First-principles data

We ran PBEsol on the band of the Si-O stretch of OH bonded to Si (mixed with the bend of OH bonded to Si; motion of the slab's own bonds; 10 modes per cell) at the reacting site before the step O-H* + HfCp2Cl2 → O-Hf(C5H5)2Cl* + HCl on Q³ α-cristobalite SiO2(101) surface (4.9 SiOH nm⁻²) (1.6 nm² surface cell) (remark: not checked against measurements; rough, from few k-points) and found that its infrared intensity (per cell, summed over both in-plane directions) is 1200 km/mol.
When the band of the antisymmetric deformation of CH3 bonded to Si (18 modes per cell) on Si(111), with one CH3 on each top Si atom (1.2 nm² cell) is calculated with rev-vdW-DF2 (remark: not checked against measurements), the infrared intensity (per cell, field normal to the surface) is 0.0 km/mol.